Computed values

formula, symmetry, system, theory, remark, ⁵⁵Mn NQCC (eQV_zz/h) [MHz]
wurtzite GaN, P63mc, "Al on Ga's site next to Mn on Ga's site, charge -1, spin 5/2, about C1 symmetry, nucleus: Mn with 4 N at 2.07 to 2.08 Å, part of the defect and with the most spin", r2SCAN on HSE06 geometries, not checked against measurements, 2.36